Experiment gives B2O3 (Cmc21) a density of 3.11 g/cm³ (B2O3-II). Experiment gives B2O3 (phase not stated) a cohesive energy of 748.81 kcal/mol, or 6.4943 eV per atom (single crystal, 0 K). We ran r2SCAN meta-GGA on B₂O₃-II and found that its density is 3.10 g/cm³, its energy above competing phases is 11 meV/atom and its cohesive energy is 6.71 eV/atom.
We ran r²SCAN+rVV10 on In₅Te (indium telluride) (Cm) and found that its density is 6.88 g/cm³, its energy above competing phases is 65 meV/atom, its cohesive energy is 2.70 eV/atom and its states at Fermi level is 0.40 per eV per atom.
We ran r2SCAN meta-GGA on Sb₂SiTe₄ (R3̄m) and found that its density is 5.92 g/cm³, its energy above competing phases is 128 meV/atom and its cohesive energy is 2.70 eV/atom.
We ran r2SCAN meta-GGA on the Mn-Al compound MnAl₂ (P4/mmm) and found that its density is 3.95 g/cm³, its energy above competing phases is 112 meV/atom, its cohesive energy is 3.62 eV/atom and its states at Fermi level is 0.36 per eV per atom.
We ran r2SCAN meta-GGA on BiScSe3 (Pnma) and found that its density is 5.99 g/cm³, its energy above competing phases is 16 meV/atom and its cohesive energy is 3.96 eV/atom.
We ran r2SCAN meta-GGA on La₂Ni₄GaSi₃ (lanthanum nickel gallium silicide) (P4mm) (spin-restricted) and found that its density is 6.68 g/cm³, its cohesive energy is 5.04 eV/atom and its states at Fermi level is 0.763 per eV per atom.
When MnGa4Al (I4/mcm) is calculated with r2SCAN meta-GGA, the density is 6.02 g/cm³, the energy above competing phases is 83 meV/atom, the cohesive energy is 3.07 eV/atom and the states at Fermi level is 0.41 per eV per atom.
When Cu₂CdGeTe₃S (Cm) is calculated with r2SCAN meta-GGA, the density is 5.76 g/cm³, the energy above competing phases is 36 meV/atom and the cohesive energy is 3.09 eV/atom.
We ran r2SCAN meta-GGA on MnCo2Ga4 (R-3m) and found that its density is 8.05 g/cm³, its energy above competing phases is -7 meV/atom, its cohesive energy is 3.66 eV/atom and its states at Fermi level is 0.35 per eV per atom.
We ran r2SCAN meta-GGA on CdZnO2 (R-3m) and found that its density is 5.75 g/cm³ and its cohesive energy is 3.24 eV/atom.
When HfTi3 (P63/mmc) is calculated with DFT (PBEsol), the density is 7.44 g/cm³, the energy above competing phases is 33 meV/atom and the states at Fermi level is 1.06 per eV per atom.
When Cs₂Te₄O₉ (I4̄2d) is calculated with LAK, the density is 4.93 g/cm³.